DFT results

We ran r²SCAN+rVV10 on Ti3CsSb3 (C2/m, No. 12) (remark: the magnetic order is undecided) and found that its net magnetic moment μ is 0.0 μB per atom.
We ran r²SCAN on AlCoLa (C2/m, No. 12) and found that its E_f is -0.3 eV per atom.
When FeRhSi2 (P21) is calculated with r²SCAN, the net magnetic moment μ is 0.0 μB per atom.
We ran r²SCAN on SnZn2GeAs4 (I-4, No. 82) and found that its atomic volume is 24 Å³ per atom.
We ran r²SCAN on the (31-2) surface of Bi2BaS4 (C2/c, No. 15) and found that its surface formation energy is 0.2 J m-2.
We ran r²SCAN+U on Ni3GeV4O16 (P2/m) and found that its calculated energy gap is 0.4 eV.
We ran HSE06 on NiZnSm2O6 (P2_1/c, No. 14) (remark: 4f levels left out) and found that its calculated Eg^dir is 2.80 eV and its bandgap calculated with spin–orbit coupling (SOC) is 2.43 eV.
We ran r²SCANh on Ca16La7Sb8AsO48 (P1) and found that its atomic volume is 14 Å³ per atom.